DFT results

Task: estimate the rev-vdW-DF2 result for the band of the bend of CH bonded to two C and Ru (the 2nd highest in wavenumber of 5 such; 2 modes per cell) at the reacting site after the step RuCp2 → C10H9Ru* + H* (RuCp2 dissociates at a C-H bond of a ring) on Ru(0001), with a quarter layer of O in hcp hollows (2×2) (1.0 nm² cell) (remark: not checked against measurements; the product may have lower forms).
Answer: I<sub>IR</sub> per cell (E ⊥ surface) 0.2 km/mol

Q: What does r²SCAN give for diffusion of H on interstitial sites along the (101) twin boundary in TiSi<sub>2</sub> of C54 type (with a the shortest axis and c the longest) (remark: not checked against measurements)?
A: The migration energy along [010] is 0.45 eV, the migration energy along [-101] is 0.44 eV, the minimum migration barrier over directions, relative to the bulk value is 0.05 eV and the migration barrier in the easiest direction minus the bulk's, plus the segregation energy is 0.12 eV.